wurtzite GaN in P63mc, complex of an arsenic substitutional on nitrogen and a nitrogen self-interstitial (As_N–N_i), N↑ − N↓ equivalent to 1 μB at q = 0 and 0 μB at q = -1; r²SCAN (remark: the pair isn't bound at some charges; such barriers missed their lab check, and real ones can be far lower); classical capture barrier from the configuration-coordinate curves (electron capture at charge 0): 0.08 eV; Marcus capture barrier (electron capture at charge 0): 0.07 eV; Marcus capture barrier (hole capture at charge -1): 1.40 eV
beta-Ga2O3 in C2/m, rhenium substitutional on gallium (Re_Ga), Ga site in a shell of 6 O, mean radius 2.00 Å, charge states +4 and +3 with net moments of 0 μB and 1 μB respectively, the +4 state being metastable; HSE (remark: the host also self-traps holes; such barriers missed their lab check, and real ones can be far lower); classical capture barrier from the configuration-coordinate curves (hole capture at charge +3): 0.11 eV; Marcus capture barrier (hole capture at charge +3): 0.11 eV
4H-SiC, complex of a boron substitutional on carbon and a magnesium substitutional on silicon (B_C–Mg_Si), on the quasi-cubic site of C and the quasi-cubic site of Si, net spin 1 μB at charge +2 and 2 μB at charge +1; HISS (remark: it has rearranged away from the named sites; one charge is never the lowest (negative U); the same atoms are lower as another defect; from an extrapolated curve; such barriers missed their lab check, and real ones can be far lower); classical capture barrier from the configuration-coordinate curves (electron capture at charge +2): 1.05 eV; classical capture barrier from the configuration-coordinate curves (hole capture at charge +1): 1.07 eV
wurtzite AlN in P63mc, complex of a titanium substitutional on aluminum and the hydrogen interstitial (Ti_Al–H_i), overall spin moment 0 μB when the defect charge is +2, 1 μB when it is +1, metastable arrangement when it is +2; r²SCAN (remark: one charge is never the lowest (negative U); the pair isn't bound at some charges; from an extrapolated curve; such barriers missed their lab check, and real ones can be far lower); classical capture barrier from the configuration-coordinate curves (electron capture at charge +2): 1.20 eV